Computed values

## Rb2Ni2PoO6 (C2/m)
r2SCAN+U results
electron effective mass perpendicular to the bc plane: 0.69 m0
electron mass parallel to the b-axis: 0.69 m0
effective mass of electrons along the crystallographic c axis: 0.95 m0

## Ga₂TlCl₈ (C2/m)
r2SCAN+rVV10 results
electron effective mass perpendicular to the bc plane: 3.8 m0
effective mass of electrons along the crystallographic c axis: 19 m0
electron mass parallel to the b-axis: 28 m0